Simulation summary

Calculations on wurtzite AlN co-doped with 12.5% Mg and 12.5% Zr on the cation sublattice, with the dopants filling adjacent basal planes one after another (fully relaxed Al₃₆Mg₆Zr₆N₄₈ supercell) with r²SCAN+rVV10 yield a mass density ρ of 3.595 g/cm^3, an effective polar phonon frequency normal to the c axis of 612 cm-1 and an effective polar phonon frequency (∥ c) of 581 cm-1.
Calculations on the Σ13 (510)[001] symmetric tilt grain boundary in fluorite NiSi2 with r²SCAN + Landauer transport (remark: this method missed its lab check on pure metals' clean boundaries; a lower structure may exist; may not be converged) yield an ASR (area-specific resistance) of 3.75 fΩ m², a mean reflection coefficient for electrons of 66.0 % and a G/A (Landauer) of 0.1758 ×10¹⁵ S/m².
Calculations on Ti-alloyed polar Pca2₁ Hf₀.₅Zr₀.₅O₂ with Ti on 6.25% of cation sites ((111) film, -1% biaxial strain, Hf₁₅Zr₁₅Ti₂O₆₄ SQS cell, homogeneous polarization switching with polar and spacer layers interchanged) with GGA-PBEsol (remark: not checked against measurements; another path to the same state is lower) yield a polarisation switching barrier of 66.0 meV per formula unit.
Calculations on interstitial O in amorphous InGaZnO4 of low density (5.24 g/cm³) (at a site where it rests at charge 0 as a peroxide ion, with O bonded to Ga at 1.91 Å, Ga at 1.95 Å, and O bonded to In at 2.17 Å) with HISS (remark: a learned potential made the glass; not checked against measurements, and a related check on crystals missed; a single hole may be bound too weakly; one site in one model; a lower form of another sort isn't counted) yield a correlation energy U of -0.55 eV.
Calculations on the etch step (*Ge)(*Si)SiF2 + HF(g) → (*Si)SiF3 + *GeH (HF breaking the Si-Ge back bond; once the site has reacted with 1 F2) on Si₀.₅Ge₀.₅(100)-(2×1) with its dimer atoms each bearing one F (Si site starting with two Si–F bonds (1.59, 1.59 Å), one Si–Si bond (2.34 Å) and one Si–Ge bond (2.38 Å), 1.22 nm² periodic cell) with transition-state theory on RPBE//r²SCAN+rVV10 (remark: r2SCAN+rVV10 missed its lab check on barriers; one random arrangement of the alloy) yield a log10 of the rate of passing over the activation barrier in s⁻¹ per available site, gas reactant at 1 Torr, 25 °C of -19.7, a log10 of the rate of passing over the activation barrier in s⁻¹ per available site, gas reactant at 1 Torr, 250 °C of -10.3 and a log10 of the rate of passing over the activation barrier in s⁻¹ per available site, gas reactant at 1 Torr, 600 °C of -5.2.
With HSE06 ΔSCF on r²SCAN geometries, we obtain for Na on Al's site in wurtzite AlN (space group P63mc) (charge -2, atom: N with 3 Al at 1.80 to 1.81 Å and 1 Na at 2.17 Å, 2.2 Å from the defect) (remark: such values missed their lab check) a ΔBE(N 1s) vs. defect-free bulk of -2.30 eV.
With PBE0-D3(BJ)//ωB97X-D3(BJ), we obtain for the reaction C₂F₅(g) + e⁻ → CF₃CF(g) + F⁻(g) (parent molecule: pentafluoroethyl radical) (remark: not checked against measurements) a thermochemical threshold at 0 K of 1.79 eV.
Calculations on the gas-phase dissociation n-C4H10 → C2H5 + C2H5 (parent molecule: butane) with PBE0-D3(BJ)//ωB97X-D3(BJ) (remark: not checked against measurements) yield a bond dissociation energy D_0 of 3.55 eV.
Calculations on Cu_In in free-standing monolayer InSe with HSE06 (remark: a lower bound, as the guest's own compounds aren't counted; not checked against measurements) yield a neutral defect formation energy (In-rich, Cu from fcc Cu) of 1.49 eV and a neutral defect formation energy (Se-rich, Cu from fcc Cu) of 0.20 eV.
With GGA-PBEsol, we obtain for Al segregated to the Σ3 (111)[1-10] symmetric tilt GB in body-centred cubic Mo (1.45 at/nm² of solute) (remark: the same calculation in r2SCAN missed its lab check) a segregation energy at the most stable site, relative to the most stable site in bulk Mo (negative = bound) of -0.13 eV.
Calculations on a Zn atom (neighbours O at 1.97, 2.00, 2.05, 2.08 and 2.15 Å; nearest metal Zn at 2.78 Å; 4.03 Å from the defect) at interstitial H (charge 0; as H on metal; nearest metals Zn at 1.7 Å, Zn at 1.7 Å, Zn at 2.6 Å, Zn at 3.3 Å and Ga at 3.4 Å) in a-InGaZnO (In:Ga:Zn = 1:3:6) with r²SCAN (remark: a learned potential made the glass; the structure isn't a minimum in HSE06; the isotropic part lacks core polarization; this form is never the stable one in HSE06) yield an isotropic ⁶⁷Zn hyperfine coupling constant of -17.5 MHz, a smallest-magnitude principal value of the ⁶⁷Zn hyperfine tensor of -15.7 MHz, a ⁶⁷Zn hyperfine principal value (intermediate in magnitude) of -16.1 MHz and a ⁶⁷Zn hyperfine tensor eigenvalue of greatest magnitude of -20.6 MHz.
Calculations on a neutral Co atom interacting with a neutral Cu atom in vacuum (lowest state found, referenced to the free atoms) with scalar-relativistic ωB97M-V (remark: not checked against measurements) yield an interatomic potential energy U(r) at r = 2 Å of -0.984 eV.